r²SCAN+rVV10//rev-vdW-DF2 predicts that the reaction cyclo[CCH2CH2CHCHCH2CH2CH]* → cyclo[CCCH2CH2CHCHCH2CH2]* + H* on Ru(0001) (remark: the same calculation in rev-vdW-DF2 missed its lab check) has an ETS − EIS, with the adsorbed reactant as initial state of 0.08 eV.